Computed values

Formula & Space group & Method & Result \\
\hline
Pd2Mg3La2 & C2/m, #12 & r2SCAN meta-GGA & nearest neighbours (Mg–Pd) 2.79 Å; nearest neighbours (La–Pd) 3.03 Å \\
MnRuP & Pnma & r2SCAN meta-GGA & nearest neighbours (Ru–P) 2.29 Å; nearest neighbours (Mn–P) 2.63 Å \\
Bi2AgTeS3 & R-3m, #166 & r2SCAN+rVV10 & nearest neighbours (Ag–S) 2.47 Å; nearest neighbours (Bi–S) 2.78 Å; nearest neighbours (Ag–Te) 2.90 Å \\
PtRb2F8 & C2/m, #12 & r2SCAN meta-GGA & nearest neighbours (Pt–F) 1.88 Å; nearest neighbours (F–F) 1.97 Å; nearest neighbours (Rb–F) 2.74 Å \\
Ti4InN2S & P-6m2, #187 & r2SCAN meta-GGA & nearest neighbours (Ti–N) 2.08 Å; nearest neighbours (Ti–S) 2.47 Å; nearest neighbours (In–Ti) 2.99 Å \\
Ga8Ir3Lu3 & Immm, #71 & r2SCAN meta-GGA & nearest neighbours (Ga–Ga) 2.49 Å; nearest neighbours (Ir–Ga) 2.54 Å; nearest neighbours (Lu–Ir) 2.90 Å; nearest neighbours (Lu–Ga) 2.98 Å \\
Ga3ScLa & Cmcm, #63 & r2SCAN meta-GGA & nearest neighbours (Ga–Ga) 2.43 Å; nearest neighbours (Sc–Ga) 2.81 Å; nearest neighbours (La–Ga) 3.23 Å \\
AlZn2Au2 & Cmc2_1, #36 & r2SCAN meta-GGA & nearest neighbours (Au–Al) 2.57 Å; nearest neighbours (Au–Zn) 2.63 Å \\
VFeIrZn & F-43m & r2SCAN meta-GGA & nearest neighbours (Fe–Zn) 2.57 Å; nearest neighbours (V–Fe) 2.57 Å; nearest neighbours (V–Ir) 2.57 Å \\
VCu3Cs2F12 & Cm, #8 & r2SCAN+U & nearest neighbours (V–F) 1.84 Å; nearest neighbours (Cu–F) 1.90 Å; nearest neighbours (Cs–F) 3.07 Å \\
AlV12Ge3 & Pmmm, #47 & r2SCAN meta-GGA & nearest neighbours (V–V) 2.36 Å; nearest neighbours (V–Ge) 2.65 Å; nearest neighbours (V–Al) 2.66 Å \\
LaAl7 & Fm-3m & r2SCAN meta-GGA & nearest neighbours (Al–Al) 3.01 Å; nearest neighbours (La–Al) 3.01 Å \\
FeNi6Pt & P4/mmm & r2SCAN meta-GGA & nearest neighbours (Ni–Ni) 2.47 Å; nearest neighbours (Fe–Ni) 2.48 Å; nearest neighbours (Ni–Pt) 2.54 Å \\
PN4H8Cl & Pbcn & r2SCAN+rVV10 & nearest neighbours (N–H) 1.01 Å; nearest neighbours (P–N) 1.61 Å; nearest neighbours (H–Cl) 2.28 Å \\
NiCu2GeTe4 & I-42m, #121 & r2SCAN+rVV10 & nearest neighbours (Ni–Te) 2.47 Å; nearest neighbours (Cu–Te) 2.53 Å; nearest neighbours (Ge–Te) 2.65 Å \\
NpRhIr2B2 & Cmmm & r2SCAN meta-GGA & nearest neighbours (Ir–B) 2.21 Å; nearest neighbours (Rh–B) 2.21 Å; nearest neighbours (Np–Np) 3.07 Å \\
Ag2GdPrO4 & P-3m1, #164 & r2SCAN meta-GGA & nearest neighbours (Ag–O) 2.05 Å; nearest neighbours (Gd–O) 2.35 Å; nearest neighbours (Pr–O) 2.39 Å \\
MoZrSi & Pnma, #62 & r2SCAN meta-GGA & nearest neighbours (Mo–Si) 2.52 Å; nearest neighbours (Zr–Si) 2.75 Å \\
Na3DyCl6 & P21/c & r2SCAN+rVV10 & nearest neighbours (Dy–Cl) 2.61 Å; nearest neighbours (Na–Cl) 2.69 Å \\
AlZn14Ag & Amm2, #38 & r2SCAN meta-GGA & nearest neighbours (Zn–Zn) 2.62 Å; nearest neighbours (Ag–Al) 2.63 Å \\
ScHfPd6 & P4/mmm & r2SCAN meta-GGA & nearest neighbours (Hf–Pd) 2.80 Å; nearest neighbours (Pd–Pd) 2.80 Å; nearest neighbours (Sc–Pd) 2.81 Å \\
Sn2In3AgSe8 & R3m, #160 & r2SCAN+rVV10 & nearest neighbours (Ag–Se) 2.62 Å; nearest neighbours (Sn–Se) 2.71 Å; nearest neighbours (In–Se) 2.73 Å \\
InZn2Ba4 & R-3m, #166 & r2SCAN meta-GGA & nearest neighbours (Ba–In) 3.55 Å; nearest neighbours (Ba–Zn) 3.56 Å \\
Ba4Sr4Cu7CoO24 & Cm & r2SCAN meta-GGA & nearest neighbours (Co–O) 1.75 Å; nearest neighbours (Cu–O) 1.83 Å; nearest neighbours (Sr–O) 2.65 Å; nearest neighbours (Ba–O) 2.72 Å \\